compound  space group  system  method  remark  result
Cu2MoO4  I41/amd, #141  -  r²SCAN+U  -  formation energy -1.29 eV per atom
Tl2MnSnTe4  I-42m, #121  -  derived from Berry phases for the Born charges (r²SCAN+rVV10)  -  mean Born effective charge Z* of tin 2.86 e
NiTiF6  R-3  -  DFT (r2SCAN)  the magnetic order is undecided  largest local moment 1.73 μB; μ_0M_s 0.23 T; energetic preference for ferromagnetism over the lowest-lying alternative ordering -2 meV per magnetic atom
MnFe4SiB2  I4/mcm, #140  -  DFT (r2SCAN)  -  crystallographic density Dx 6.90 g cm⁻³; energy above the lowest-energy combination of other phases 30 meV atom⁻¹; cohesive energy Ec 5.14 eV per atom; DOS(EF) 0.49 per eV per atom
YAu6Si2  P4/mmm  -  DFT (r2SCAN)  -  shear modulus 24 GPa; modulus of elasticity in tension 69 GPa
AgZnGaSe3  Cm, #8  -  r²SCAN+rVV10  -  shear modulus 21 GPa; modulus of elasticity in tension 57 GPa
Mg3FeAl3Ge2  P-62m, #189  -  DFT (r2SCAN)  -  volume 16.7 Å^3/atom
Bi2NiO6  P42/mnm, #136  gap: HSE06, wavelength: 279, period: 112, width: 34, height: 169  Meep, on r²SCAN+U with the gap of HSE06  -  polarization extinction ratio (PER) of the wire grid at 279 nm 18.9 dB; TM transmittance of the wire-grid polarizer at 279 nm 53 %